DFT results

Within PBE, thallium arsenic selenide (R3m, no. 160) ((101̄0)-plane biaxial strain: +2%, cell clamped out of plane) is found to have a minimum optical phonon frequency ω_min at the Γ point (imaginary modes negative) of 18.31 cm⁻¹.